Calculations on trinickel silicide [Pm3̄m, No. 221] (+2.4% biaxial strain in the (111) plane) with GGA-PBEsol yield a cell volume per atom of 10.7 Å³ per atom.